Task: estimate the DFT (PBEsol) result for potassium silver gold carbide (K2AgAuC4) (Pmmm, no. 47).
Answer: alloy formation enthalpy from the P42/mmc parent compounds KAgC2 and KAuC2 -0.526 meV/atom